With r2SCAN ΔSCF on r2SCAN+rVV10 geometries, we obtain for a Cl atom (bonded to Ga of the surface) of reacted AlCl3 (split into AlCl2 (on Ga and N) and Cl (on Ga)) on clean GaN(10-10) slab (areal coverage of 1.01 per square nanometer) (remark: its lab check passed, but had no case like this; other products may be lower) a Cl 2p3/2 binding energy (referenced to the vacuum level of the adsorbate-free surface, calibrated to one measured line) of 203.06 eV.

Calculations on the strontium–zirconium complex (Sr_Hf–Zr_Hf) in baddeleyite-type HfO2 (charge -1, spin 1/2, about C1 symmetry, nucleus: O with 1 O at 2.09 Å and 4 Hf at 2.18 to 2.42 Å, 2.09 Å from the atom with the most spin) with PBEsol on HSE06 geometries yield a ¹⁷O isotropic hyperfine coupling constant of -59.9 MHz, a ¹⁷O anisotropic hfi parameter (A∥ − a)/2 of -59.9 MHz, a quadrupolar coupling constant χ of oxygen-17 of -5.57 MHz and a N↑ − N↓ in the atom's Voronoi cell of 0.380 electrons.